DFT results

According to GGA-PBEsol, CrAu4 (No. 12) (+4.5% biaxial strain in the (001) plane) has a maximum first-shell Cr–neighbour separation r_max of 2.962 Å and a strain perpendicular to the (001) plane of -5.388 %.
At the r²SCAN level, TiCrRu5Ir (Amm2) (at 16 GPa) shows a maximum first-shell Cr–neighbour separation r_max of 2.702 Å and a volume change of -4.798 %.
According to r²SCAN, CrAu5 (No. 65) has a maximum first-shell Cr–neighbour separation r_max of 2.896 Å.
At the HSE level, NaCrTiS4 (No. 8) (at 10 GPa) shows a maximum first-shell Cr–neighbour separation r_max of 2.385 Å and a volume change of -17.09 %.
According to r²SCAN, CrAs2 (chromium diarsenide) (No. 12) (+4.5% uniaxial strain along [001]) has a maximum first-shell Cr–neighbour separation r_max of 2.910 Å and an average lateral strain of -0.824 %.